First-principles data

r2SCAN+rVV10 predicts that the reaction PH3 → PH2* + H* (opening one of the surface's Si-Si bonds) on hydrogen-terminated silicon (110) surface with one H atom on each topmost Si (1.25 nm² periodic slab model) has a P–Si separation at the saddle point for the bond that forms of 2.25 angstrom, a H–Si separation at the saddle point for the bond that forms of 2.18 angstrom, a dTS(P–H) of the bond cleaved in the reaction of 1.48 angstrom, a Si-Si distance at the transition state, for a bond that the reaction breaks of 3.80 angstrom, a lower bound on the magnitude of the imaginary vibrational frequency at the transition state of 371 cm-1 and a zero-point energy difference between the transition state and the separated reactants of 0.00 eV.